DFT results

monoclinic TaNbO5 (#6), -2% uniaxial strain along [001] by LDA -> mh* (harmonic average over directions) 1.855 mₑ, total energy per atom referenced to zero strain 1.466 meV atom⁻¹, tension-positive uniaxial stress -1.739 GPa